First-principles data

Crystal; Symmetry; Case; Method; Remark; Result; measured
8-formula-unit anatase TiO2 cell containing 1 Sb_Ti and 1 N_O; -; most stable of the configurations considered, cell and ions relaxed without stress, Cm (No. 8), a ≤ b along the ideal anatase axes; LDA; not checked against measurements; "length of lattice vector a 3.759 Å; lattice parameter b 3.772 Å; unit cell parameter c 9.617 Å; volume per f.u. 34.09 Å3"; -
polar orthorhombic (Pca21) ZrO2 with Ba on 6.25% of the cation sites and compensating vacancies on 3.12% of the O sites; -; (001) film at 0% biaxial strain, one quasi-random Zr30Ba2O62 cell; PBEsol; not checked against measurements; "unit-cell dimension a 5.299 Å; lattice constant b 5.049 Å; c lattice parameter 5.131 Å"; -
halite-structured Al0.75Sc0.25N with a cation-site Mg occupancy of 4.17% and an anion-site O occupancy of 4.17%; -; unstressed, disorder represented by a single Al34Sc12Mg2N46O2 quasirandom cell; r²SCAN+rVV10; not checked against measurements; unit-cell dimension a 4.179 Å; -
ZnO (wurtzite), Cd content 25% of cation sites; -; (0001)-oriented film at +2% biaxial strain, single Zn36Cd12O48 special quasirandom structure; r2SCAN; not checked against measurements; "unit-cell dimension a 3.397 Å; c lattice parameter 5.189 Å"; -
AlB2; P6/mmm; -; PBEsol; -; "length of lattice vector a 2.9975 Å; unit-cell parameter c 3.2646 Å"; a = 3.005 Å (hexagonal)
wurtzite AlN with Ca on 16.7% of the cation sites and Ti on 16.7% of the cation sites; -; (0001) film at +2% biaxial strain, one quasi-random Al32Ca8Ti8N48 cell; r²SCAN+rVV10; not checked against measurements; "unit-cell dimension a 3.315 Å; c lattice parameter 4.998 Å"; -
Sc-doped polar orthorhombic HfO2 (Pca2₁) with Sc on 6.25% of cation sites and charge-compensating vacancies on 1.56% of O sites; -; (001)-oriented film at +1% biaxial strain, single Hf30Sc2O63 special quasirandom structure; r²SCAN+rVV10; not checked against measurements; "unit-cell dimension a 5.276 Å; lattice constant b 5.069 Å; c lattice parameter 5.025 Å"; -
wurtzite GaN with Sc on 41.7% of the cation sites, with the dopants filling adjacent basal planes in turn; -; stress-free, Ga28Sc20N48 cell; r2SCAN; -; "unit-cell dimension a 3.314 Å; c lattice parameter 5.309 Å"; -
layered hexagonal (held flat) AlN with Gd on 4.17% of the cation sites; -; stress-free, one quasi-random Al46Gd2N48 cell; r2SCAN; not checked against measurements; "unit-cell dimension a 3.324 Å; c lattice parameter 4.211 Å"; -
GaN:Sb (4.17 cat%), layered hexagonal structure with the layers fixed flat; -; unstressed, disorder represented by a single Ga46Sb2N48 quasirandom cell; r²SCAN+rVV10; not checked against measurements; "unit-cell dimension a 3.301 Å; c lattice parameter 4.891 Å"; -
layered hexagonal (held flat) Ga0.75Sc0.25N with Lu on 12.5% of the cation sites; -; stress-free, one quasi-random Ga30Sc12Lu6N48 cell; LDA; not checked against measurements; "unit-cell dimension a 3.459 Å; c lattice parameter 4.536 Å"; -
wurtzite AlN alloyed with Be and Ge at 25% and 25% of the cation sites, respectively; -; unstressed, disorder represented by a single Al24Be12Ge12N48 quasirandom cell; LDA; not checked against measurements; "unit-cell dimension a 3.024 Å; c lattice parameter 4.886 Å"; -